In3Te4Br (space group Cm, no. 8) / r²SCAN+rVV10 / density ρ 5.37 g/cm³ / energy above the convex hull of competing phases 12 meV per atom / atomisation energy per atom 2.94 eV per atom
Cu5Te2F (space group P1, no. 1) / r²SCAN+rVV10 / density ρ 7.15 g/cm³ / energy above the convex hull of competing phases 28 meV per atom / atomisation energy per atom 3.69 eV per atom / DOS at the Fermi level 0.20 per eV per atom
Sn (space group P-4m2, no. 115) / r²SCAN+rVV10 / density ρ 5.96 g/cm³ / atomisation energy per atom 3.32 eV per atom / DOS at the Fermi level 0.474 per eV per atom; vs observed: Sn (I41/amd): cohesive energy 3.12 eV per atom (sublimation energy); Sn (white tin (β, body-centred tetragonal), I41/amd): density 7.3 g/cm³
ZnCd2MgTe4 (space group I-4, no. 82) / r2SCAN / density ρ 5.17 g/cm³ / energy above the convex hull of competing phases 8 meV per atom / atomisation energy per atom 2.48 eV per atom
SnSiO4 (space group C2, no. 5) / r²SCAN+rVV10 / density ρ 4.68 g/cm³ / energy above the convex hull of competing phases 60 meV per atom / atomisation energy per atom 5.72 eV per atom
WTe2 (space group P31m, no. 157) / r²SCAN+rVV10 / density ρ 9.23 g/cm³ / atomisation energy per atom 4.46 eV per atom / DOS at the Fermi level 0.173 per eV per atom; vs observed: WTe2 (Pmn21): density 9.4 g/cm³
VAsO4F (space group Pmmn, no. 59) / r²SCAN+U+rVV10 / density ρ 3.73 g/cm³
InGaSnO5 (space group P2/m) / r2SCAN / density ρ 6.20 g/cm³ / energy above the convex hull of competing phases 15 meV per atom / atomisation energy per atom 4.76 eV per atom
Sc2CuTe2F4 (space group C2/m, no. 12) / r²SCAN+rVV10 / density ρ 4.47 g/cm³ / energy above the convex hull of competing phases 38 meV per atom / atomisation energy per atom 5.13 eV per atom / DOS at the Fermi level 0.20 per eV per atom
Ti2AsF (space group R-3m) / r²SCAN+U / density ρ 3.44 g/cm³
ZrB8 (space group I4/mmm, no. 139) / r2SCAN / density ρ 3.33 g/cm³ / energy above the convex hull of competing phases 299 meV per atom / atomisation energy per atom 6.19 eV per atom / DOS at the Fermi level 0.19 per eV per atom
MgLiH3 (space group R-3, no. 148) / r2SCAN / density ρ 1.19 g/cm³ / energy above the convex hull of competing phases 19 meV per atom / atomisation energy per atom 2.39 eV per atom
Ti6Ge (space group P-6m2, no. 187) / r2SCAN / density ρ 5.16 g/cm³ / energy above the convex hull of competing phases 52 meV per atom / atomisation energy per atom 4.80 eV per atom / DOS at the Fermi level 0.44 per eV per atom
Ti5Co8Rh2In5 (space group R-3m) / r2SCAN / density ρ 8.53 g/cm³ / energy above the convex hull of competing phases 62 meV per atom / atomisation energy per atom 4.51 eV per atom / DOS at the Fermi level 0.39 per eV per atom
ZrK2Rb2Po4 (space group P-42c, no. 112) / r2SCAN / density ρ 4.56 g/cm³ / energy above the convex hull of competing phases -7 meV per atom / atomisation energy per atom 3.01 eV per atom
Cr3GeTe3 (space group P6_3/m, no. 176) / r2SCAN / density ρ 5.82 g/cm³ / energy above the convex hull of competing phases 86 meV per atom / atomisation energy per atom 3.28 eV per atom / DOS at the Fermi level 0.26 per eV per atom